r²SCAN+rVV10 shifted to the HSE06 gap gives CsPdScCl6 in P312 a n_∞ of 1.76, an optical dielectric constant of 3.10, a 589 nm refractive index of 1.81, a double refraction at long wavelengths of 0.033, a birefringence at a wavelength of 589 nm of 0.045 and an Abbe value of 20.
r²SCAN+U shifted to the HSE06 gap gives Zn3Fe9(PO4)8 in P-1, #2 a n_∞ of 1.74, an optical dielectric constant of 3.01, a 589 nm refractive index of 1.76, a double refraction at long wavelengths of 0.039, a birefringence at a wavelength of 589 nm of 0.040 and an Abbe value of 51.
r²SCAN+rVV10 shifted to the HSE06 gap predicts that Tl2HgSnCl4 in C2/m has a n_∞ of 2.35, an optical dielectric constant of 5.50, a 589 nm refractive index of 2.52, a double refraction at long wavelengths of 0.164, a birefringence at a wavelength of 589 nm of 0.225 and a direct absorption onset at α = 1 μm⁻¹ of 2.57 eV.
r²SCAN+rVV10 shifted to the HSE06 gap predicts that SrAg2PdCl6 in P1, #1 has a n_∞ of 2.07, an optical dielectric constant of 4.28, a 589 nm refractive index of 2.24, a double refraction at long wavelengths of 0.331, a birefringence at a wavelength of 589 nm of 0.533 and a direct absorption onset at α = 1 μm⁻¹ of 2.54 eV.
r²SCAN shifted to the HSE06 gap gives Li2ZrSn3S6 in C2/m, #12 a n_∞ of 3.10, an optical dielectric constant of 9.64, a 589 nm refractive index of 3.97, a double refraction at long wavelengths of 0.382, a birefringence at a wavelength of 589 nm of 1.122 and a direct absorption onset at α = 1 μm⁻¹ of 1.88 eV.
r²SCAN shifted to the HSE06 gap gives YCuF5 in C2/c, #15 a n_∞ of 1.45, an optical dielectric constant of 2.11, a 589 nm refractive index of 1.46, a double refraction at long wavelengths of 0.042, a birefringence at a wavelength of 589 nm of 0.046 and an Abbe value of 79.
r²SCAN shifted to the HSE06 gap with spin–orbit coupling predicts that KBaBi in P6_3/mmc, #194 has a n_∞ of 3.21, an optical dielectric constant of 10.3, a 589 nm refractive index of 3.73, a double refraction at long wavelengths of 0.126, a birefringence at a wavelength of 589 nm of 0.350 and a direct absorption onset at α = 1 μm⁻¹ of 0.83 eV.
r²SCAN+rVV10 shifted to the HSE06 gap predicts that KTlSe in P2_1/m, #11 has a n_∞ of 2.46, an optical dielectric constant of 6.07, a 589 nm refractive index of 2.82, a double refraction at long wavelengths of 0.044, a birefringence at a wavelength of 589 nm of 0.233 and a direct absorption onset at α = 1 μm⁻¹ of 2.24 eV.
r²SCAN+rVV10 shifted to the HSE06 gap gives CaAu2GeSe4 in I222, #23 a n_∞ of 2.73, an optical dielectric constant of 7.44, a 589 nm refractive index of 3.02, a double refraction at long wavelengths of 0.247, a birefringence at a wavelength of 589 nm of 0.309 and a direct absorption onset at α = 1 μm⁻¹ of 2.49 eV.
r²SCAN shifted to the HSE06 gap predicts that BaAl4S7 in Pmn2_1, #31 has a n_∞ of 2.15, an optical dielectric constant of 4.61, a 589 nm refractive index of 2.22, a double refraction at long wavelengths of 0.018, a birefringence at a wavelength of 589 nm of 0.020 and an Abbe value of 24.
r²SCAN+U shifted to the HSE06 gap gives MnNbVO6 in P2_1/m, #11 a n_∞ of 2.29, an optical dielectric constant of 5.24, a 589 nm refractive index of 2.44, a double refraction at long wavelengths of 0.212, a birefringence at a wavelength of 589 nm of 0.266 and a direct absorption onset at α = 1 μm⁻¹ of 2.46 eV.
r²SCAN+rVV10 shifted to the HSE06 gap gives W2TeSe3 in P3m1 a n_∞ of 3.56, an optical dielectric constant of 12.7, a 589 nm refractive index of 4.50, a double refraction at long wavelengths of 0.710, a birefringence at a wavelength of 589 nm of 1.517 and a direct absorption onset at α = 1 μm⁻¹ of 1.80 eV.
r²SCAN shifted to the HSE06 gap predicts that SrBi2PtO6 in R3, #146 has a n_∞ of 2.43, an optical dielectric constant of 5.90, a 589 nm refractive index of 2.58, a double refraction at long wavelengths of 0.044, a birefringence at a wavelength of 589 nm of 0.055 and a direct absorption onset at α = 1 μm⁻¹ of 2.67 eV.
r²SCAN shifted to the HSE06 gap gives CaGe2P2 in P42mc a n_∞ of 3.32, an optical dielectric constant of 11.1, a 589 nm refractive index of 4.12, a double refraction at long wavelengths of 0.315, a birefringence at a wavelength of 589 nm of 0.422 and a direct absorption onset at α = 1 μm⁻¹ of 1.93 eV.
r²SCAN shifted to the HSE06 gap gives Cu2ZrTeS2 in C2/m, #12 a n_∞ of 3.21, an optical dielectric constant of 10.3, a 589 nm refractive index of 3.39, a double refraction at long wavelengths of 0.558, a birefringence at a wavelength of 589 nm of 0.466 and a direct absorption onset at α = 1 μm⁻¹ of 0.96 eV.
r²SCAN shifted to the HSE06 gap gives LiAgPuS3 in P2_1/m, #11 a n_∞ of 2.96, an optical dielectric constant of 8.75, a 589 nm refractive index of 2.73, a double refraction at long wavelengths of 0.423, a birefringence at a wavelength of 589 nm of 0.542 and a direct absorption onset at α = 1 μm⁻¹ of 1.29 eV.
r²SCAN+rVV10 shifted to the HSE06 gap predicts that Na2Zn2(C2O4)3·2H2O in P2_1/c, #14 has a n_∞ of 1.58, an optical dielectric constant of 2.50, a 589 nm refractive index of 1.60, a double refraction at long wavelengths of 0.131, a birefringence at a wavelength of 589 nm of 0.138 and an Abbe value of 53.
r²SCAN shifted to the HSE06 gap predicts that cubic PbHfO3 in Pm-3m has a n_∞ of 2.38, an optical dielectric constant of 5.66, a 589 nm refractive index of 2.48, an Abbe value of 19, a direct absorption onset at α = 1 μm⁻¹ of 3.52 eV and a computed absorption onset energy minus bandgap of 0.01 eV.
r²SCAN+rVV10 shifted to the HSE06 gap predicts that C9H15NO7 in Cc, #9 has a n_∞ of 1.60, an optical dielectric constant of 2.55, a 589 nm refractive index of 1.61, a double refraction at long wavelengths of 0.099, a birefringence at a wavelength of 589 nm of 0.104 and an Abbe value of 65.
r²SCAN+rVV10 shifted to the HSE06 gap predicts that CsNd2Ag3Te5 in Cmcm, #63 has a n_∞ of 2.92, an optical dielectric constant of 8.54, a 589 nm refractive index of 3.71, a double refraction at long wavelengths of 0.180, a birefringence at a wavelength of 589 nm of 0.215 and a direct absorption onset at α = 1 μm⁻¹ of 2.04 eV.
r²SCAN+U shifted to the HSE06 gap predicts that Ca2HoUO6 in R3, #146 has a n_∞ of 1.93, an optical dielectric constant of 3.72, a 589 nm refractive index of 1.96, a double refraction at long wavelengths of 0.016, a birefringence at a wavelength of 589 nm of 0.016 and an Abbe value of 37.
r²SCAN+U shifted to the HSE06 gap gives CaCdMnF6 in P4_2nm, #102 a n_∞ of 1.48, an optical dielectric constant of 2.19, a 589 nm refractive index of 1.49, a double refraction at long wavelengths of 0.025, a birefringence at a wavelength of 589 nm of 0.025 and an Abbe value of 68.
r²SCAN shifted to the HSE06 gap gives Li2CaNpSe4 in P2/m, #10 a n_∞ of 2.46, an optical dielectric constant of 6.04, a 589 nm refractive index of 2.75, a double refraction at long wavelengths of 0.172, a birefringence at a wavelength of 589 nm of 0.220 and a direct absorption onset at α = 1 μm⁻¹ of 2.23 eV.
r²SCAN shifted to the HSE06 gap predicts that SrCu3O4 in Cmmm, #65 has a n_∞ of 2.26, an optical dielectric constant of 5.10, a 589 nm refractive index of 2.43, a double refraction at long wavelengths of 0.705, a birefringence at a wavelength of 589 nm of 0.932 and an Abbe value of 8.5.